Calculated properties

According to DFT-PBEsol, a (100) slab of Rb₂NaMnF₆ (rubidium sodium manganese fluoride) (approximately 12 Å thick, with H on the outermost F sites) has a WF of 3.38 eV.
At the r2SCAN+rVV10+SOC level, a (100)-oriented surface of tetragonal AuAg₂In intermetallic (space group I4̄m2) (8.3 Å thick) (remark: doubtful) shows a WF of 4.36 eV.
According to DFT-PBEsol, a (110)-oriented surface of monoclinic TaAu₅ intermetallic (space group C2/m) (8.3 Å thick) has a WF of 5.03 eV.
At the DFT-r2SCAN level, a (010)-oriented surface of monoclinic LaRuSi₂ (lanthanum ruthenium silicide) (space group P2₁/m) (6.1 Å thick) shows a WF of 3.70 eV.
At the DFT-HSE06 level, a (100)-oriented surface of monoclinic Pt₇Sn₃ intermetallic (space group C2/m) (15.2 Å thick) shows a WF of 4.48 eV.
At the SCAN+rVV10 level, a (001)-oriented surface of monoclinic Pd₇InSb₂As₂ (space group C2/m) (15.1 Å thick) shows a WF of 4.82 eV.
At the HISS+SOC level, a (112̄0) slab of Y₃C (yttrium carbide) (approximately 7 Å thick, with La on the outermost Y sites) shows a WF of 2.47 eV.
At the DFT-r2SCAN level, the (010) surface of SrPd2Bi (space group Pna21) (9.7 Å film) shows a WF of 3.55 eV.
According to optPBE-vdW, a (112̄0)-oriented surface of rhombohedral Ga₃B₂NP₄ (space group R3m) (5.2 Å thick) has a WF of 5.43 eV.
At the DFT (LDA) level, the (11-20) surface of La2BiS (space group R-3m) (10.9 Å film) shows a WF of 3.33 eV.
At the DFT-HSE06 level, a (110) slab of Ca₂PdAu intermetallic (thickness: approx. 10 Å) shows a WF of 2.76 eV.
According to r2SCAN+SOC, the (100) surface of BaAu2 (space group I41/amd) (8.9 Å film) has a WF of 3.04 eV.
According to DFT-r2SCAN, a (110) slab of AuZn₂Ga intermetallic (approximately 7 Å thick, with Ni on the outermost Au sites) has a WF of 4.50 eV.
At the DFT (LDA) level, the (101) surface of UCuSb2 (space group P4/nmm) (3.9 Å film) shows a WF of 4.52 eV.
According to BEEF-vdW, a (112̄0)-oriented surface of hexagonal Hf₂S (hafnium sulfide) (space group P6₃/mmc) (8.4 Å thick) has a WF of 3.68 eV.
At the r2SCAN+SOC level, a (100)-oriented surface of orthorhombic BaSr₂Zn₄ intermetallic (space group Immm) (8.8 Å thick) shows a WF of 2.76 eV.
According to DFT-r2SCAN, a (100)-oriented surface of monoclinic NiAu₅ intermetallic (space group C2/m) (17.5 Å thick) has a WF of 5.05 eV.
At the rMS-RPBEl level, a neutral As vacancy in a sheet of As2Te3 (35-atom cell) shows a WF of 4.92 eV.
At the DFT-PBEsol level, a (100)-oriented surface of tetragonal HfPdCu intermetallic (space group I4mm) (8.4 Å thick) shows a WF of 4.14 eV.
According to DFT-r2SCAN, a (110)-oriented surface of tetragonal TaRh₅Ga₄ intermetallic (space group P4/mmm) (8.3 Å thick) has a WF of 4.76 eV.
At the DFT-HSE06 level, a (100)-oriented surface of monoclinic WTiSiGe₃ (space group C2) (10.5 Å thick) shows a WF of 4.50 eV.
According to DFT-r2SCAN, a (112̄0)-oriented surface of rhombohedral Gd₂CCl (space group R3̄m) (5.5 Å thick) has a WF of 2.80 eV.
According to BEEF-vdW, a (112̄0)-oriented surface of rhombohedral MgHf₂C (magnesium hafnium carbide) (space group R3m) (9.8 Å thick) has a WF of 3.52 eV.
According to DFT-HSE06, a (112̄0)-oriented surface of trigonal HfTi₂MoN₄ (hafnium titanium molybdenum nitride) (space group P3̄m1) (5.9 Å thick) (remark: doubtful: the cells may differ in a second way, such as a distortion that only some of them made, so their differences needn't come from the stated change) has a WF of 3.04 eV.
At the DFT-PBEsol level, a (0001) film of Sc3Rh2 (about 11 Å thick, with Lu for the outermost Sc) shows a WF of 2.55 eV.
According to DFT-PBEsol, a (010)-oriented surface of orthorhombic ScAlGe (scandium aluminum germanide) (space group Cmcm) (9.8 Å thick) has a WF of 2.99 eV.
At the DFT-HSE06 level, a (100)-oriented surface of tetragonal HfTaAu intermetallic (space group P4/nmm) (10.3 Å thick) shows a WF of 3.84 eV.
At the v2-sregTM level, the (10-10) surface of Y2Pt4InGa (space group P-3m1) (3.8 Å film) shows a WF of 3.72 eV.
At the HSE12s level, a (001) slab of Mg₃PtPd intermetallic (~9 Å thick ({110} of the parent tetragonal lattice)) shows a WF of 4.09 eV.
At the rev-vdW-DF2 level, a two-dimensional crystal of tetragonal Nb₃Te₂ (niobium telluride) (space group I4/mmm) (2 monolayers) shows a WF of 4.05 eV.
At the rMS-RPBEl level, the (100) surface of CaMg5Ag2 (space group Immm) (9.0 Å film) shows a WF of 3.10 eV.
At the DFT-PBEsol level, a (101)-oriented surface of tetragonal Au₂Sn intermetallic (space group I4/mmm) (10.2 Å thick) shows a WF of 4.30 eV.